r²SCAN+D3(BJ) run on AuGaSeTe (P-6m2), same cell size and shape as InGaSeTe finished: mean nearest-neighbour distance = 2.549 angstrom, ⟨dNN⟩ (Au site, 4-fold coordination) = 2.645 angstrom
DFT-r2SCAN run on Hf2PtNiGe2 (R3m), on the lattice of Ti2PtNiGe2 finished: mean nearest-neighbour distance = 2.457 angstrom, average distance from the Hf site to its first coordination shell = 2.656 angstrom
DFT-PBEsol run on LaSO (Cmce), +2.4% [100]/[001] shear strain finished: mean nearest-neighbour distance = 2.278 angstrom, d_min(O–first shell) = 2.363 angstrom, longest O bond length in the first coordination shell = 2.405 angstrom
r²SCAN+D3(BJ) run on C2H6Cd (P21/c), on the lattice of C2H6Zn finished: mean nearest-neighbour distance = 1.205 angstrom, ⟨dNN⟩ (Cd site, 2-fold coordination) = 2.124 angstrom
DFT-PBEsol run on Pd7GeSi6 (P4/mmm), on the lattice of Co7GeSi6 finished: mean nearest-neighbour distance = 2.394 angstrom, average distance from the Pd site to its first coordination shell = 2.456 angstrom
DFT-r2SCAN run on Mg2VSb3 (Cmc21), same cell size and shape as Mg2PSb3 finished: mean nearest-neighbour distance = 2.978 angstrom, ⟨dNN⟩ (V site, 4-fold coordination) = 2.939 angstrom
DFT-HSE06 run on In3AlGaPAs4 (C2), (100) in-plane biaxial strain of -4.5%, no out-of-plane cell relaxation finished: mean nearest-neighbour distance = 2.437 angstrom, d_min(In–first shell) = 2.482 angstrom, longest In bond length in the first coordination shell = 2.540 angstrom
DFT-HSE06 run on Ca2MoSeO8 (I-4), +5.4% [110]/[001] shear strain finished: mean nearest-neighbour distance = 1.819 angstrom, d_min(Mo–first shell) = 1.760 angstrom, longest Mo bond length in the first coordination shell = 1.768 angstrom
DFT-r2SCAN run on RuBiO3 (Pm-3m), same cell size and shape as CrBiO3 finished: mean nearest-neighbour distance = 2.086 angstrom, ⟨dNN⟩ (Ru site, 6-fold coordination) = 1.926 angstrom
r²SCAN+D3(BJ) run on CuC4P3 (Ima2), same cell size and shape as AgC4P3 finished: mean nearest-neighbour distance = 1.579 angstrom, ⟨dNN⟩ (Cu site, 5-fold coordination) = 2.467 angstrom
DFT-PBEsol run on U2OsC2 (I4/mmm), (001) in-plane biaxial strain of +3.6%, no out-of-plane cell relaxation finished: mean nearest-neighbour distance = 2.169 angstrom, d_min(C–first shell) = 2.103 angstrom, longest C bond length in the first coordination shell = 2.518 angstrom
DFT-r2SCAN run on MgHfNi4 (F-43m), (001) in-plane biaxial strain of -3.6%, no out-of-plane cell relaxation finished: mean nearest-neighbour distance = 2.433 angstrom, d_min(Mg–first shell) = 2.713 angstrom, longest Mg bond length in the first coordination shell = 2.862 angstrom
DFT-HSE06 run on Rb2KAu3Bi2 (R-3m), +3% [0001]/[11-20] shear strain finished: mean nearest-neighbour distance = 3.131 angstrom, d_min(Rb–first shell) = 3.592 angstrom, longest Rb bond length in the first coordination shell = 4.321 angstrom
DFT-PBEsol run on NiRh7Pd2 (C2), +1.6% biaxial strain in the (001) plane, other dimensions held finished: mean nearest-neighbour distance = 2.646 angstrom, d_min(Ni–first shell) = 2.638 angstrom, longest Ni bond length in the first coordination shell = 2.705 angstrom
DFT-r2SCAN run on TaSSe, ultrathin sheet, uniaxial Δa/a0 = +1%, with a the shortest lattice vector finished: mean nearest-neighbour distance = 2.511 angstrom, out-of-plane distance between the outermost atoms = 3.196 angstrom, d_min(Se–first shell) = 2.599 angstrom, longest Se bond length in the first coordination shell = 2.610 angstrom, resulting in-plane strain in the transverse direction = -0.343 %
DFT-r2SCAN run on Y2Ni4AlGe3 (P-4m2), +3% uniaxial strain along [100], other dimensions held finished: mean nearest-neighbour distance = 2.513 angstrom, d_min(Y–first shell) = 3.089 angstrom, longest Y bond length in the first coordination shell = 3.251 angstrom
DFT-PBEsol run on Cs2MoI6 (P-3m1), on the lattice of Cs2UI6 finished: mean nearest-neighbour distance = 3.022 angstrom, ⟨dNN⟩ (Mo site, 6-fold coordination) = 2.754 angstrom
DFT-r2SCAN run on InS (Pnnm), +3.38% [010]/[100] shear strain finished: mean nearest-neighbour distance = 2.525 angstrom, d_min(S–first shell) = 2.518 angstrom, longest S bond length in the first coordination shell = 2.565 angstrom
DFT-r2SCAN run on LuYMg6 (P4/mmm), same cell size and shape as LuYIn6 finished: mean nearest-neighbour distance = 3.231 angstrom, ⟨dNN⟩ (Mg site, 12-fold coordination) = 3.248 angstrom
DFT-r2SCAN run on H8NC3Cl (P21/c), [010] axis strained by +2.4%, remaining dimensions unchanged finished: mean nearest-neighbour distance = 1.158 angstrom, d_min(H–first shell) = 1.039 angstrom, longest H bond length in the first coordination shell = 1.096 angstrom
DFT-PBEsol run on MnIr3Al2 (P-3m1), AFM ↑↑↓↓ finished: mean nearest-neighbour distance = 2.582 angstrom
DFT-r2SCAN run on Hf2SSe3, ultrathin sheet finished: mean nearest-neighbour distance = 2.604 angstrom, out-of-plane distance between the outermost atoms = 3.142 angstrom, lattice parameter a = 3.734 angstrom, unit cell dimension b = 6.464 angstrom, ⟨dNN⟩ (Hf site, 6-fold coordination) = 2.638 angstrom
r²SCAN+rVV10 run on SnTe2 (P63mc), (0001) in-plane biaxial strain of -3%, no out-of-plane cell relaxation finished: mean nearest-neighbour distance = 2.931 angstrom, d_min(Sn–first shell) = 2.928 angstrom, longest Sn bond length in the first coordination shell = 2.938 angstrom
DFT-PBEsol run on CdZnSSe (R3m), on the lattice of MgZnSSe finished: mean nearest-neighbour distance = 2.366 angstrom, ⟨dNN⟩ (Cd site, 4-fold coordination) = 2.501 angstrom